Calculated properties

Formula, System, Theory, Remark, Excess specific resistance relative to the clean boundary [fΩ m²], Specific resistance (resistance × area) [fΩ m²], Mean electron reflection probability [%], Landauer–Büttiker conductance per unit area [×10¹⁵ S/m²]
P at the Σ3 CSL twist boundary on the (110) plane of bcc Mo, "taking the place of molybdenum atoms, 2.37 solute atoms per square nanometre", PBEsol + Landauer transport, the same calculation in r2SCAN missed its lab check on pure metals' clean boundaries; the solute changed the boundary's structure; may not be converged, 0.165, 0.906, 52.0, 0.5744
W at the Σ5 (210)[001] symmetric tilt grain boundary in fcc Cu, "substituting for Cu, 1.17 solute atoms per nm²", LAK + Landauer transport, the same calculation in r2SCAN missed its lab check on pure metals' clean boundaries; may not be converged, 0.322, 0.467, 35.0, 0.7500
O at the symmetric tilt GB in hcp Ru with boundary plane (10-12) and tilt axis [1-210], "interstitial site, solute coverage 1.46 atoms/nm²", LAK + Landauer transport, the same calculation in r2SCAN missed its lab check on pure metals' clean boundaries; may not be converged, 0.013, 0.562, 49.6, 0.8811